First-principles data

1. MgNb2Ni3 (P4/mmm), +0.8% biaxial strain in the (001) plane: HSEsol density of electronic states g(E) within roughly 0.2 eV on either side of the Fermi level 0.481 states/eV per atom, energy relative to the unstrained structure 1.550 meV atom⁻¹, average in-plane stress (σxx + σyy)/2 (tensile > 0) 2.212 GPa
2. Hf2Nb2CN (Cmmm): DFT-PBEsol density of electronic states g(E) within roughly 0.2 eV on either side of the Fermi level 0.468 states/eV per atom, orientationally averaged unscreened plasma frequency 4.178 eV, direction-averaged ρλ 13.83 10⁻¹⁶ Ω m²
3. ScLi2Sb (P4/mmm), on the lattice of ScAg2Sb: DFT-r2SCAN density of electronic states g(E) within roughly 0.2 eV on either side of the Fermi level 0.273 states/eV per atom, average electron speed at the Fermi level 4.254 10⁵ m/s, orientationally averaged unscreened plasma frequency 2.778 eV, intraband plasma frequency ωp (E ∥ ab) 3.119 eV, intraband plasma frequency ωp (E ∥ c) 1.921 eV, direction-averaged ρλ 31.41 10⁻¹⁶ Ω m²
4. MgPb2Sn2Se5 (R3m), on the lattice of MgCd2Sn2Se5: optB86b-vdW density of electronic states g(E) within roughly 0.2 eV on either side of the Fermi level 0.030 states/eV per atom
5. Au2AgSn2 (P-3m1), on the lattice of Pd2AgSn2: DFT-HSE06 (remark: doubtful) density of electronic states g(E) within roughly 0.2 eV on either side of the Fermi level 0.313 states/eV per atom
6. Zn2Si (Fm-3m): DFT (LDA) density of electronic states g(E) within roughly 0.2 eV on either side of the Fermi level 0.215 states/eV per atom, average electron speed at the Fermi level 10.32 10⁵ m/s, Hill shear modulus 23.86 GPa, E_Hill 65.79 GPa, elastic modulus C11 111.9 GPa, elastic modulus C12 79.66 GPa
7. TaNbMo2P4 (Pmm2): DFT (LDA) density of electronic states g(E) within roughly 0.2 eV on either side of the Fermi level 0.407 states/eV per atom
8. MnCo (Pmma), +1% biaxial strain in the (001) plane: mBEEF density of electronic states g(E) within roughly 0.2 eV on either side of the Fermi level 0.805 states/eV per atom, average electron speed at the Fermi level 3.241 10⁵ m/s, energy relative to the unstrained structure 3.428 meV atom⁻¹, average in-plane stress (σxx + σyy)/2 (tensile > 0) 5.855 GPa
9. LaNiBi2 (P4/nmm), on the lattice of LaPdBi2: rev-vdW-DF2 density of electronic states g(E) within roughly 0.2 eV on either side of the Fermi level 0.738 states/eV per atom
10. WCo3Al2 (P4/mmm): r²SCAN+rVV10 density of electronic states g(E) within roughly 0.2 eV on either side of the Fermi level 0.389 states/eV per atom
11. δ-AuSn (P63/mmc), +2.4% biaxial strain in the (0001) plane, other dimensions held: TASK density of electronic states g(E) within roughly 0.2 eV on either side of the Fermi level 0.299 states/eV per atom, average electron speed at the Fermi level 12.89 10⁵ m/s
12. HfTiSe2Te2 (P3m1), +1% biaxial strain in the (0001) plane: DFT-r2SCAN density of electronic states g(E) within roughly 0.2 eV on either side of the Fermi level 0.248 states/eV per atom